Simulation summary

ZnInGaO4 (space group R3m, no. 160), phosphorus substituting for indium, ordered model, charge +2, no free-carrier scattering, 1e20 defects/cm³ / HSE06 (partly with r2SCAN force constants) + T-matrix and Boltzmann transport (remark: the same calculation in r2SCAN missed its lab check on dopants that give free carriers; the defect's scattering is probably a little low; the real, disordered material conducts heat much less well) / mode-averaged phonon-defect scattering rate at ν = 0.5 THz: 0.036 ns⁻¹ / mode-averaged phonon-defect scattering rate at ν = 1 THz: 0.59 ns⁻¹ / mode-averaged phonon-defect scattering rate at ν = 1.5 THz: 3.4 ns⁻¹ / mode-averaged phonon-defect scattering rate at ν = 2 THz: 15 ns⁻¹ / mode-averaged phonon-defect scattering rate at ν = 3 THz: 94 ns⁻¹ / mode-averaged phonon-defect scattering rate at ν = 4 THz: 110 ns⁻¹
wurtzite BeO, germanium substituting for beryllium, charge +2, no free-carrier scattering, 1e20 defects/cm³ / r2SCAN + T-matrix and Boltzmann transport (remark: this method missed its lab check on dopants that give free carriers; the defect's scattering is probably a little low) / mode-averaged phonon-defect scattering rate at ν = 3 THz: 5.5 ns⁻¹ / mode-averaged phonon-defect scattering rate at ν = 4 THz: 38 ns⁻¹ / mode-averaged phonon-defect scattering rate at ν = 6 THz: 360 ns⁻¹ / mode-averaged phonon-defect scattering rate at ν = 8 THz: 110 ns⁻¹ / mode-averaged phonon-defect scattering rate at ν = 12 THz: 91 ns⁻¹ / mode-averaged phonon-defect scattering rate at ν = 16 THz: 180 ns⁻¹
cubic diamond (C), substitutional silicon impurity, neutral, 1e20 defects/cm³ / r2SCAN + T-matrix and Boltzmann transport (remark: this method missed its lab check) / mode-averaged phonon-defect scattering rate at ν = 4 THz: 0.15 ns⁻¹ / mode-averaged phonon-defect scattering rate at ν = 6 THz: 0.83 ns⁻¹ / mode-averaged phonon-defect scattering rate at ν = 8 THz: 3.3 ns⁻¹ / mode-averaged phonon-defect scattering rate at ν = 12 THz: 71 ns⁻¹ / mode-averaged phonon-defect scattering rate at ν = 16 THz: 160 ns⁻¹ / mode-averaged phonon-defect scattering rate at ν = 24 THz: 87 ns⁻¹
wurtzite GaN (space group P6_3mc, no. 186), ruthenium substituting for gallium, charge +1, no free-carrier scattering, 1e20 defects/cm³ / PBEsol (partly with r2SCAN force constants) + T-matrix and Boltzmann transport (remark: the same calculation in r2SCAN missed its lab check on dopants that give free carriers; the defect's scattering is probably a little low; from a small supercell, whose images affect the defect strongly) / mode-averaged phonon-defect scattering rate at ν = 1 THz: 0.038 ns⁻¹ / mode-averaged phonon-defect scattering rate at ν = 1.5 THz: 0.25 ns⁻¹ / mode-averaged phonon-defect scattering rate at ν = 2 THz: 1.2 ns⁻¹ / mode-averaged phonon-defect scattering rate at ν = 3 THz: 57 ns⁻¹ / mode-averaged phonon-defect scattering rate at ν = 4 THz: 61 ns⁻¹ / mode-averaged phonon-defect scattering rate at ν = 6 THz: 37 ns⁻¹
beta-Ga2O3 (space group C2/m, no. 12), boron substituting for gallium, tetrahedral Ga site, neutral, B relaxed off the site, 1e20 defects/cm³ / PBEsol (partly with r2SCAN force constants) + T-matrix and Boltzmann transport (remark: the same calculation in r2SCAN missed its lab check; the longest shear waves are probably too slow) / mode-averaged phonon-defect scattering rate at ν = 1 THz: 0.44 ns⁻¹
3C-SiC (space group F-43m), Bi on Si's site, charge +1, no free-carrier scattering, 1e20 defects/cm³ / HSE06 (partly with r2SCAN force constants) + T-matrix and Boltzmann transport (remark: the same calculation in r2SCAN missed its lab check on dopants that give free carriers; the defect's scattering is probably a little low; from a small supercell, whose images affect the defect strongly) / mode-averaged phonon-defect scattering rate at ν = 2 THz: 5.8 ns⁻¹ / mode-averaged phonon-defect scattering rate at ν = 3 THz: 170 ns⁻¹ / mode-averaged phonon-defect scattering rate at ν = 4 THz: 620 ns⁻¹ / mode-averaged phonon-defect scattering rate at ν = 6 THz: 79 ns⁻¹ / mode-averaged phonon-defect scattering rate at ν = 8 THz: 66 ns⁻¹ / mode-averaged phonon-defect scattering rate at ν = 12 THz: 69 ns⁻¹
zinc-blende AlAs (space group F-43m, no. 216), oxygen interstitial defect, charge -2, no free-carrier scattering, 1e20 defects/cm³ / r2SCAN + T-matrix and Boltzmann transport (remark: this method missed its lab check on dopants that give free carriers; the defect's scattering is probably a little low) / mode-averaged phonon-defect scattering rate at ν = 0.5 THz: 0.042 ns⁻¹ / mode-averaged phonon-defect scattering rate at ν = 1 THz: 0.74 ns⁻¹ / mode-averaged phonon-defect scattering rate at ν = 1.5 THz: 4.1 ns⁻¹ / mode-averaged phonon-defect scattering rate at ν = 2 THz: 16 ns⁻¹ / mode-averaged phonon-defect scattering rate at ν = 3 THz: 100 ns⁻¹ / mode-averaged phonon-defect scattering rate at ν = 4 THz: 140 ns⁻¹
cubic AlSb, magnesium substituting for aluminum, charge -1, no free-carrier scattering, 1e20 defects/cm³ / r2SCAN + T-matrix and Boltzmann transport (remark: this method missed its lab check on dopants that give free carriers; the defect's scattering is probably a little low) / mode-averaged phonon-defect scattering rate at ν = 0.5 THz: 0.029 ns⁻¹ / mode-averaged phonon-defect scattering rate at ν = 1 THz: 0.68 ns⁻¹ / mode-averaged phonon-defect scattering rate at ν = 1.5 THz: 18 ns⁻¹ / mode-averaged phonon-defect scattering rate at ν = 2 THz: 54 ns⁻¹ / mode-averaged phonon-defect scattering rate at ν = 3 THz: 28 ns⁻¹
zinc-blende Ge0.5Si0.5, niobium substituting for germanium, ordered model, charge +1, Nb relaxed off the site, no free-carrier scattering, 1e20 defects/cm³ / PBEsol (partly with r2SCAN force constants) + T-matrix and Boltzmann transport (remark: the same calculation in r2SCAN missed its lab check on dopants that give free carriers; from a small supercell, whose images affect the defect strongly; the real, disordered material conducts heat much less well) / mode-averaged phonon-defect scattering rate at ν = 0.5 THz: 0.045 ns⁻¹ / mode-averaged phonon-defect scattering rate at ν = 1 THz: 0.79 ns⁻¹ / mode-averaged phonon-defect scattering rate at ν = 1.5 THz: 5.2 ns⁻¹ / mode-averaged phonon-defect scattering rate at ν = 2 THz: 43 ns⁻¹ / mode-averaged phonon-defect scattering rate at ν = 3 THz: 84 ns⁻¹ / mode-averaged phonon-defect scattering rate at ν = 4 THz: 78 ns⁻¹
c-BN, oxygen substituting for nitrogen, charge +1, no free-carrier scattering, 1e20 defects/cm³ / r2SCAN + T-matrix and Boltzmann transport (remark: this method missed its lab check on dopants that give free carriers; the defect's scattering is probably a little low) / mode-averaged phonon-defect scattering rate at ν = 3 THz: 0.018 ns⁻¹ / mode-averaged phonon-defect scattering rate at ν = 4 THz: 0.062 ns⁻¹ / mode-averaged phonon-defect scattering rate at ν = 6 THz: 0.36 ns⁻¹ / mode-averaged phonon-defect scattering rate at ν = 8 THz: 1.3 ns⁻¹ / mode-averaged phonon-defect scattering rate at ν = 12 THz: 12 ns⁻¹ / mode-averaged phonon-defect scattering rate at ν = 16 THz: 73 ns⁻¹
B4 ZnO, sodium substituting for zinc, charge -1, no free-carrier scattering, 1e20 defects/cm³ / PBEsol (partly with r2SCAN force constants) + T-matrix and Boltzmann transport (remark: the same calculation in r2SCAN missed its lab check on dopants that give free carriers; the defect's scattering is probably a little low) / mode-averaged phonon-defect scattering rate at ν = 1.5 THz: 1.9 ns⁻¹ / mode-averaged phonon-defect scattering rate at ν = 2 THz: 5.7 ns⁻¹ / mode-averaged phonon-defect scattering rate at ν = 3 THz: 21 ns⁻¹ / mode-averaged phonon-defect scattering rate at ν = 4 THz: 24 ns⁻¹
rock-salt MgO, strontium substituting for magnesium, neutral, 1e20 defects/cm³ / r2SCAN + T-matrix and Boltzmann transport (remark: this method missed its lab check) / mode-averaged phonon-defect scattering rate at ν = 2 THz: 0.90 ns⁻¹ / mode-averaged phonon-defect scattering rate at ν = 3 THz: 5.7 ns⁻¹ / mode-averaged phonon-defect scattering rate at ν = 4 THz: 42 ns⁻¹ / mode-averaged phonon-defect scattering rate at ν = 6 THz: 150 ns⁻¹ / mode-averaged phonon-defect scattering rate at ν = 8 THz: 91 ns⁻¹ / mode-averaged phonon-defect scattering rate at ν = 12 THz: 180 ns⁻¹
diamond cubic Si (space group Fd-3m), Ca on Si's site, charge +1, 1 unpaired electron, Ca relaxed off the site, no free-carrier scattering, 1e20 defects/cm³ / r2SCAN + T-matrix and Boltzmann transport (remark: this method missed its lab check on dopants that give free carriers; leaves out scattering by the defect's spin or reorientation; rough, as its spin state depends on the k-points; rough, as an atom is too loosely held to be harmonic; its structure depends on the supercell's size) / mode-averaged phonon-defect scattering rate at ν = 1 THz: 41 ns⁻¹ / mode-averaged phonon-defect scattering rate at ν = 1.5 THz: 60 ns⁻¹ / mode-averaged phonon-defect scattering rate at ν = 2 THz: 22 ns⁻¹ / mode-averaged phonon-defect scattering rate at ν = 3 THz: 94 ns⁻¹ / mode-averaged phonon-defect scattering rate at ν = 4 THz: 190 ns⁻¹ / mode-averaged phonon-defect scattering rate at ν = 6 THz: 180 ns⁻¹
zinc-blende GaP (space group F-43m), Sb on Ga's site, charge +2, no free-carrier scattering, 1e20 defects/cm³ / r2SCAN + T-matrix and Boltzmann transport (remark: this method missed its lab check on dopants that give free carriers; the defect's scattering is probably a little low) / mode-averaged phonon-defect scattering rate at ν = 0.5 THz: 0.0068 ns⁻¹ / mode-averaged phonon-defect scattering rate at ν = 1 THz: 0.13 ns⁻¹ / mode-averaged phonon-defect scattering rate at ν = 1.5 THz: 0.87 ns⁻¹ / mode-averaged phonon-defect scattering rate at ν = 2 THz: 4.7 ns⁻¹ / mode-averaged phonon-defect scattering rate at ν = 3 THz: 52 ns⁻¹
Ge-I, substitutional tin impurity, neutral, 1e20 defects/cm³ / HSE06 (partly with r2SCAN force constants) + T-matrix and Boltzmann transport (remark: the same calculation in r2SCAN missed its lab check) / mode-averaged phonon-defect scattering rate at ν = 0.5 THz: 0.0063 ns⁻¹ / mode-averaged phonon-defect scattering rate at ν = 1 THz: 0.14 ns⁻¹ / mode-averaged phonon-defect scattering rate at ν = 1.5 THz: 1.7 ns⁻¹ / mode-averaged phonon-defect scattering rate at ν = 2 THz: 37 ns⁻¹ / mode-averaged phonon-defect scattering rate at ν = 3 THz: 21 ns⁻¹ / mode-averaged phonon-defect scattering rate at ν = 4 THz: 5.9 ns⁻¹
wurtzite AlN (space group P6_3mc, no. 186), iron substituting for aluminum, charge -1, 4 unpaired electrons, no free-carrier scattering, 1e20 defects/cm³ / HSE06 (partly with r2SCAN force constants) + T-matrix and Boltzmann transport (remark: the same calculation in r2SCAN missed its lab check on dopants that give free carriers; the defect's scattering is probably a little low; leaves out scattering by the defect's spin or reorientation) / mode-averaged phonon-defect scattering rate at ν = 2 THz: 2.5 ns⁻¹ / mode-averaged phonon-defect scattering rate at ν = 3 THz: 38 ns⁻¹ / mode-averaged phonon-defect scattering rate at ν = 4 THz: 26 ns⁻¹ / mode-averaged phonon-defect scattering rate at ν = 6 THz: 140 ns⁻¹ / mode-averaged phonon-defect scattering rate at ν = 8 THz: 90 ns⁻¹ / mode-averaged phonon-defect scattering rate at ν = 12 THz: 95 ns⁻¹
zinc-blende InP, copper interstitial defect, charge +1, no free-carrier scattering, 1e20 defects/cm³ / r2SCAN + T-matrix and Boltzmann transport (remark: this method missed its lab check on dopants that give free carriers; the defect's scattering is probably a little low; rough, as an atom is too loosely held to be harmonic) / mode-averaged phonon-defect scattering rate at ν = 0.5 THz: 0.028 ns⁻¹ / mode-averaged phonon-defect scattering rate at ν = 1 THz: 1.2 ns⁻¹ / mode-averaged phonon-defect scattering rate at ν = 1.5 THz: 25 ns⁻¹ / mode-averaged phonon-defect scattering rate at ν = 2 THz: 42 ns⁻¹ / mode-averaged phonon-defect scattering rate at ν = 3 THz: 42 ns⁻¹
zinc-blende GaAs, lead substituting for gallium, charge +1, no free-carrier scattering, 1e20 defects/cm³ / HSE06 (partly with r2SCAN force constants) + T-matrix and Boltzmann transport (remark: the same calculation in r2SCAN missed its lab check on dopants that give free carriers; the defect's scattering is probably a little low; from a small supercell, whose images affect the defect strongly) / mode-averaged phonon-defect scattering rate at ν = 0.5 THz: 0.051 ns⁻¹ / mode-averaged phonon-defect scattering rate at ν = 1 THz: 1.7 ns⁻¹ / mode-averaged phonon-defect scattering rate at ν = 1.5 THz: 87 ns⁻¹ / mode-averaged phonon-defect scattering rate at ν = 2 THz: 53 ns⁻¹ / mode-averaged phonon-defect scattering rate at ν = 3 THz: 34 ns⁻¹ / mode-averaged phonon-defect scattering rate at ν = 4 THz: 9.6 ns⁻¹
sapphire (Al2O3), manganese substituting for aluminum, charge +1, 3 unpaired electrons, no free-carrier scattering, 1e20 defects/cm³ / r2SCAN + T-matrix and Boltzmann transport (remark: this method missed its lab check on dopants that give free carriers; the defect's scattering is probably a little low; leaves out scattering by the defect's spin or reorientation) / mode-averaged phonon-defect scattering rate at ν = 2 THz: 0.14 ns⁻¹ / mode-averaged phonon-defect scattering rate at ν = 3 THz: 0.85 ns⁻¹ / mode-averaged phonon-defect scattering rate at ν = 4 THz: 3.2 ns⁻¹ / mode-averaged phonon-defect scattering rate at ν = 6 THz: 31 ns⁻¹ / mode-averaged phonon-defect scattering rate at ν = 8 THz: 63 ns⁻¹ / mode-averaged phonon-defect scattering rate at ν = 12 THz: 69 ns⁻¹
zinc-blende BP (space group F-43m), interstitial Al, charge +3, no free-carrier scattering, 1e20 defects/cm³ / HSE06 (partly with r2SCAN force constants) + T-matrix and Boltzmann transport (remark: the same calculation in r2SCAN missed its lab check on dopants that give free carriers; from a small supercell, whose images affect the defect strongly) / mode-averaged phonon-defect scattering rate at ν = 1.5 THz: 0.041 ns⁻¹ / mode-averaged phonon-defect scattering rate at ν = 2 THz: 0.14 ns⁻¹ / mode-averaged phonon-defect scattering rate at ν = 3 THz: 0.80 ns⁻¹ / mode-averaged phonon-defect scattering rate at ν = 4 THz: 3.2 ns⁻¹ / mode-averaged phonon-defect scattering rate at ν = 6 THz: 35 ns⁻¹ / mode-averaged phonon-defect scattering rate at ν = 8 THz: 100 ns⁻¹
cubic BAs (space group F-43m, no. 216), copper interstitial defect, charge +1, no free-carrier scattering, 1e20 defects/cm³ / HSE06 (partly with r2SCAN force constants) + T-matrix and Boltzmann transport (remark: the same calculation in r2SCAN missed its lab check on dopants that give free carriers) / mode-averaged phonon-defect scattering rate at ν = 1.5 THz: 0.35 ns⁻¹ / mode-averaged phonon-defect scattering rate at ν = 2 THz: 1.7 ns⁻¹ / mode-averaged phonon-defect scattering rate at ν = 3 THz: 67 ns⁻¹ / mode-averaged phonon-defect scattering rate at ν = 4 THz: 87 ns⁻¹ / mode-averaged phonon-defect scattering rate at ν = 6 THz: 56 ns⁻¹ / mode-averaged phonon-defect scattering rate at ν = 8 THz: 38 ns⁻¹
rutile GeO2 (space group P42/mnm), Cl on O's site, charge +1, no free-carrier scattering, 1e20 defects/cm³ / r2SCAN + T-matrix and Boltzmann transport (remark: this method missed its lab check on dopants that give free carriers; the defect's scattering is probably a little low; rough, as an atom is too loosely held to be harmonic) / mode-averaged phonon-defect scattering rate at ν = 1.5 THz: 7.1 ns⁻¹ / mode-averaged phonon-defect scattering rate at ν = 2 THz: 170 ns⁻¹ / mode-averaged phonon-defect scattering rate at ν = 3 THz: 7.7 ns⁻¹ / mode-averaged phonon-defect scattering rate at ν = 4 THz: 15 ns⁻¹ / mode-averaged phonon-defect scattering rate at ν = 6 THz: 56 ns⁻¹ / mode-averaged phonon-defect scattering rate at ν = 8 THz: 50 ns⁻¹
beta-Si3N4 (space group P63/m), Sb on Si's site, charge -1, Sb relaxed off the site, like an interstitial beside a vacancy, no free-carrier scattering, 1e20 defects/cm³ / HSE06 (partly with r2SCAN force constants) + T-matrix and Boltzmann transport (remark: the same calculation in r2SCAN missed its lab check on dopants that give free carriers; the defect's scattering is probably a little low; this method makes the pure crystal's conductivity far too high) / mode-averaged phonon-defect scattering rate at ν = 2 THz: 3.7 ns⁻¹ / mode-averaged phonon-defect scattering rate at ν = 3 THz: 100 ns⁻¹ / mode-averaged phonon-defect scattering rate at ν = 4 THz: 190 ns⁻¹ / mode-averaged phonon-defect scattering rate at ν = 6 THz: 140 ns⁻¹ / mode-averaged phonon-defect scattering rate at ν = 8 THz: 190 ns⁻¹ / mode-averaged phonon-defect scattering rate at ν = 12 THz: 160 ns⁻¹
bixbyite In2O3 (space group Ia-3, no. 206), oxygen monovacancy (V_O), neutral, 1e20 defects/cm³ / r2SCAN + T-matrix and Boltzmann transport (remark: this method missed its lab check; a lower structure may have been missed; this charge state may not be the stable one) / mode-averaged phonon-defect scattering rate at ν = 0.5 THz: 0.091 ns⁻¹ / mode-averaged phonon-defect scattering rate at ν = 1 THz: 1.9 ns⁻¹ / mode-averaged phonon-defect scattering rate at ν = 1.5 THz: 21 ns⁻¹ / mode-averaged phonon-defect scattering rate at ν = 2 THz: 150 ns⁻¹ / mode-averaged phonon-defect scattering rate at ν = 3 THz: 73 ns⁻¹ / mode-averaged phonon-defect scattering rate at ν = 4 THz: 58 ns⁻¹